Crystal; Symmetry; System; Theory; Remark; Result
BeHgSn₂As₄; I4̄, no. 82; -; PET-OMat-S+D3(BJ) (machine-learned potential); -; "Hill-averaged shear modulus G_H 27.75 GPa; E_Hill 72.20 GPa; elastic stiffness constant C11 82.73 GPa; elastic stiffness constant C12 50.70 GPa; elastic stiffness constant C13 47.46 GPa; elastic stiffness constant C33 87.69 GPa"
BaAs₃; C2/m, no. 12; +1.6% biaxial strain parallel to (001), zero out-of-plane strain; PET-OMAD-S (machine-learned potential); -; "ΔE vs. the undeformed cell 3.869 meV per atom; half-trace of the in-plane stress tensor (compression negative) 1.379 GPa"
Mg₂ZnO₃; Immm, no. 71; +1.6% [001] uniaxial strain; PBEsol; -; calculated smallest valence-to-conduction band gap at the same k-point 3.406 eV
LiCa2AgF6; R3; -; PBEsol; -; K_0 58 GPa
strontium carbonate (SrCO₃); R3m, no. 160; +1% [11̄00] uniaxial strain; BEEF-vdW; -; minimum optical phonon frequency ω_min at the Γ point (imaginary modes negative) 60.78 cm⁻¹
BaMoSe4; I41/a; -; PBEsol; -; ΔE_f -0.8 eV per atom
Fe3Pt2Pd; P4/mmm; -; LDA; -; "electronic DOS in a window of about ±0.4 eV centered on the Fermi energy 0.905 states/eV per atom; spin polarization near the Fermi level -40.44 %; maximum spin magnetic moment on a single atom 2.828 μB"
CsKSn₂O₃; C2, no. 5; -; LDA; doubtful: it includes the strain energy of another functional's geometry; ΔE_f -1.5 eV per atom
RbErTe₂; R3̄m, no. 166; -; r2SCAN; -; volume per atom 37 A^3/atom
FeAuF6; R-3; -1.6% biaxial strain in the (10-10) plane; MACE-MPA-0 (machine-learned potential); -; volume per atom 16 A^3/atom
ordered NaSn₀.₅Ge₀.₅Cl₃; R3, no. 146; -; LMBJ; -; calculated smallest valence-to-conduction band gap at the same k-point 4.688 eV
Be₄CdTe₅; I4̄m2, no. 119; +1.6% [001] uniaxial strain; HISS; doubtful: the k-points may have missed a band edge, or a crossing of bands; calculated band-gap energy 2.7 eV